Calculated properties

With PBE0-D3(BJ) on r²SCAN+rVV10 geometries, we obtain for the reaction Si-N + CH3OH → Si-OCH3 + H-N of one molecule with one Si-N bond in vitreous Si2N2O (one site chosen for a low-lying product: 1.74 Å bond, attacked Si with 1 O and 3 N neighbors, leaving N with 3 Si neighbors, angles to the bond 115° and 121°) (remark: the same calculation in r2SCAN+rVV10 missed its lab check on reaction energies; a learned potential made the glass; the attacked bond doesn't fully break) a reaction energy relative to the gas-phase molecule and the pristine glass (negative = exothermic) of -0.93 eV. Calculations on the reaction HCHO* → CH2* + O* on Mo(110) precovered with 8.9 Cl per nm² (1.12 nm² cell) with RPBE//rev-vdW-DF2 (remark: not checked against measurements; the layer rearranges into a higher form than its reference, and a lower one may exist) yield a reaction energy E_rxn, non-interacting separate adsorbates of -1.15 eV. Calculations on the reaction SiH2Cl2* → SiH2Cl* + Cl* on Co/Si-terminated CoSi(100) precovered with 3.2 Me-amd per nm² (1.56 nm² cell, Me-amd: N,N'-dimethylacetamidinate) with rev-vdW-DF2 (remark: not checked against measurements; it may split as it lands; the layer rearranges into a lower form than its reference; the layer has a lower arrangement that the search missed) yield a reaction energy E_rxn, non-interacting separate adsorbates of -0.87 eV. Calculations on the reaction Nb-O + H2S → Nb-SH + H-O of one molecule with one Nb-O bond in amorphous Nb2O5 (at one 1.94 Å bond picked as typical, with the attacked Nb bonded to 7 O, and the leaving O to 2 Nb at an angle of 166° to the bond) with r²SCAN+rVV10 (remark: this method missed its lab check on reaction energies; a learned potential made the glass; other bonds change too; the search is unsure in glasses with a metal; the attacked bond doesn't fully break) yield a reaction energy relative to the gas-phase molecule and the pristine glass (negative = exothermic) of 0.24 eV. With r²SCAN+rVV10//rev-vdW-DF2, we obtain for H loss from SiH2Br* to give SiHBr* and H* on the Si-terminated (210) facet of HfSi (axis convention b < c < a) (remark: not checked against measurements) a reaction energy E_rxn, non-interacting separate adsorbates of 0.10 eV. Calculations on the reaction SiHCl3* → SiHCl2* + Cl* on Si-terminated PtSi(011) (axes b < a < c) precovered with 3.8 CH3 per nm² (in-plane cell area 1.58 nm²) with rev-vdW-DF2 (remark: not checked against measurements) yield a reaction energy E_rxn, non-interacting separate adsorbates of -1.40 eV. Calculations on the reaction Si-CH3 + H2S → Si-SH + CH4 of one molecule with one Si-CH3 bond in amorphous SiC:H with a hydrogen content of 42 at.% (simulation cell Si40C44H60) (single bond site chosen for a low-lying transition state (Si–C, 1.87 Å), Si attacked with 1 H and 3 C bonded, C leaving with 3 H and 1 Si bonded at 107°, 112° and 114° to the bond) with PBE0-D3(BJ) on r²SCAN+rVV10 geometries (remark: the same calculation in r2SCAN+rVV10 missed its lab check on reaction energies; the glass is a bond-switching model) yield an overall reaction energy from the separated molecule and glass to the reacted glass and gaseous by-product (negative if exothermic) of -0.85 eV. Calculations on CH dissociation (CH* → C* + H*) on Ir(111) with atomic nitrogen preadsorbed at 3.9 nm⁻² (in-plane cell area 1.03 nm²) with optB88-vdW//rev-vdW-DF2 (remark: not checked against measurements) yield a reaction energy E_rxn, non-interacting separate adsorbates of 0.75 eV. With RPBE//rev-vdW-DF2, we obtain for the reaction Rh(EtCp)(chd)* + O* → Rh(cyclo[C(CHCH3)CHCHCHCH])(chd)* + OH* on Rh(100) (chd: 1,3-cyclohexadiene) (remark: this method puts whole depositions too far uphill; a bond is so stretched that an adsorbate may be little more than its pieces; an adsorbate's ring lies on the surface, and has nearly left its metal) a reaction energy E_rxn, non-interacting separate adsorbates of -2.00 eV. With rev-vdW-DF2, we obtain for CCHCHCC* → CHCHCC* + C* on Al/Co-terminated CoAl(110) (remark: not checked against measurements) a reaction energy E_rxn, non-interacting separate adsorbates of 0.51 eV. Calculations on the etch step (*Ge)2GeF2 + Cl(g) → (*Ge)GeClF2 + *Ge• (Cl• breaking the Ge-Ge back bond; once the site has reacted with 1 F2) on F-terminated Ge(111) with one F per top-layer Ge atom (surface area of 1.25 nm² per cell) with rev-vdW-DF2//r²SCAN+rVV10 (remark: not checked against measurements; an adsorbed atom starts beneath the surface; the path was followed in a higher electronic state; without the halogen atom's spin-orbit coupling) yield an energy change from the separated reactants to the product of -2.05 eV. With optB88-vdW//rev-vdW-DF2, we obtain for CF4(ads) → CF3(ads) + F(ads) on the W(110) surface (remark: not checked against measurements) a reaction energy E_rxn, non-interacting separate adsorbates of -1.77 eV. Calculations on the reaction P=O + H2 → P(H)-OH of one molecule with one P=O bond in P-doped amorphous SiO2 (PSG) with eight Si atoms for every P atom (simulation cell Si32P4O74) (site-averaged over 3 representative bonds) with PBE0-D3(BJ) on r²SCAN+rVV10 geometries (remark: the same calculation in r2SCAN+rVV10 missed its lab check on reaction energies; the glass is a bond-switching model) yield a reaction energy relative to the gas-phase molecule and the pristine glass (negative = exothermic) of 0.57 eV. Calculations on the etch step (*N)3SiF + CH3F(g) → (*N)2SiF2 + *N(CH3) (CH3F breaking the Si-N back bond) on amorphous Si3N4 terminated with 4.3 F atoms and 4.3 NH groups per nm² (Si site with initial bond lengths Si-F 1.58 Å and Si-N 1.73, 1.77, 1.80 Å, breaking the 1.80 Å bond, 1.16 nm² cell) with r²SCAN+rVV10 (remark: not checked against measurements; its edge-sharing tetrahedra may be unusually reactive; one patch of a glass that a learned potential made; one site of one small amorphous model; the surface is metastable, as it has a lower form) yield an E_rxn (product minus isolated reactants) of -1.21 eV. Calculations on the fragmentation of adsorbed Al(C2H5)F into AlF and C2H5 adspecies on Al-terminated Ni2Al3(10-11) with RPBE//rev-vdW-DF2 (remark: this method puts whole depositions too far uphill) yield a reaction energy E_rxn, non-interacting separate adsorbates of -0.41 eV. With RPBE//r²SCAN+rVV10, we obtain for the etch step *Ga + *NH + HCl(g) + H2O(g) → *Ga-Cl + *NH-H + H2O(g) (HCl splitting its H-Cl bond over Ga and NH, with H2O as the proton's relay) on GaN(10-10), with one NH2 on each top Ga and one H on each top N (0.99 nm² cell) (remark: not checked against measurements) a reaction energy from separated reactants to separated products of 1.58 eV.